First-principles data

ZrF4(-111) in the β phase, reaction Zr* + F* + C2H6(g) → Zr(C2H5)* + HF(g) at a top Zr atom (originally bonded to 6 F), 1.80 nm² supercell / ωB97M-V//r2SCAN+rVV10 (remark: not checked against measurements) / reaction energy of the ligand's uptake: 2.35 eV
fluorinated α-Al2O3(0001) with 15.3 F/nm², reaction Al(NMe2)* + F* + HNMe2(g) → Al(NMe2)2* + HF(g) at a top Al atom (originally bonded to 3 O and 3 F), 1.37 nm² supercell / HSE06-D3(BJ)//r2SCAN+rVV10 (remark: not checked against measurements; a state may be metastable) / reaction energy of the ligand's uptake: 2.62 eV
pristine amorphous HfO2 surface, reaction Hf* + CH3COOH(g) → Hf(CH3COO)* + H* (on O) at a top Hf atom (originally bonded to 5 O), 1.19 nm² supercell / ωB97M-V//r2SCAN+rVV10 (remark: not checked against measurements; one patch of a glass that a learned potential made) / reaction energy of the ligand's uptake: -3.08 eV
α-AlF3(01-12) with an added AlF3 monomer, reaction Al(Me2amd)* + F* + H(Me2amd)(g) → Al(Me2amd)2* + HF(g) (Me2amd = N,N'-dimethylacetamidinate) at the added Al atom (originally bonded to 5 F), 1.92 nm² supercell / r2SCAN+rVV10 (remark: not checked against measurements; a state may be metastable) / reaction energy of the ligand's uptake: -0.16 eV
fluorinated β-Ga2O3(010), with 11.6 F per nm², reaction GaI2* + F* + SiI4(g) → GaI3* + SiFI3(g) at a top Ga atom (originally bonded to 3 F and 2 O), 1.37 nm² cell / ωB97M-V//r2SCAN+rVV10 (remark: not checked against measurements; a state may be metastable; the surface is metastable, as it has a lower form) / reaction energy of the ligand's uptake: -0.65 eV
LaF3(0001) slab, reaction La(hfac)2* + F* + Hhfac(g) → La(hfac)3* + HF(g) at a top La atom (originally bonded to 9 F), 1.33 nm² supercell / r2SCAN+rVV10 (remark: not checked against measurements; a state may be metastable; crowded by its periodic images) / reaction energy of the ligand's uptake: 0.40 eV
GaF3(01-12) carrying one additional GaF3 formula unit, reaction GaCl2* + F* + SiCl4(g) → GaCl3* + SiFCl3(g) at the added Ga atom (originally bonded to 6 F), 2.01 nm² supercell / rev-vdW-DF2//r2SCAN+rVV10 (remark: not checked against measurements) / reaction energy of the ligand's uptake: -0.58 eV
β-ZrF4(100) with one ZrF4 adunit, reaction ZrCl* + F* + HCl(g) → ZrCl2* + HF(g) at the added Zr atom (originally bonded to 6 F), 1.54 nm² supercell / rev-vdW-DF2//r2SCAN+rVV10 (remark: not checked against measurements) / reaction energy of the ligand's uptake: 0.30 eV
HfF4(100) carrying one additional HfF4 formula unit, reaction HfBr2* + F* + HBr(g) → HfBr3* + HF(g) at the added Hf atom (originally bonded to 6 F), 1.52 nm² supercell / r2SCAN+rVV10 (remark: not checked against measurements) / reaction energy of the ligand's uptake: 0.30 eV
fivefold site of ScF3(100), reaction Sc(CH3)* + F* + Al(CH3)3(g) → Sc(CH3)2* + AlF(CH3)2(g) at a top Sc atom (originally bonded to 5 F), 1.62 nm² supercell / RPBE//r2SCAN+rVV10 (remark: not checked against measurements; a state may be metastable) / reaction energy of the ligand's uptake: 1.04 eV
F-terminated m-ZrO2(-111) (18.0 F nm⁻²), reaction ZrBr2* + F* + HBr(g) → ZrBr3* + HF(g) at a top Zr atom (originally bonded to already come out onto the surface, 6.4 Å from its site, and has 6 F), surface: rebuilt, cell area: 1.33 nm² / rev-vdW-DF2//r2SCAN+rVV10 (remark: not checked against measurements; a state may be metastable; the surface has many rebuilt forms, and lower ones may exist; the surface is metastable, as it has a lower form) / reaction energy of the ligand's uptake: 0.26 eV
clean wurtzite ZnO(10-10) surface, reaction ZnCl2(NH3)* + NH3(g) → ZnCl2(NH3)2* at a top Zn atom (originally bonded to 3 O), 1.34 nm² supercell / RPBE//r2SCAN+rVV10 (remark: not checked against measurements; a state may be metastable) / reaction energy of the ligand's uptake: -0.72 eV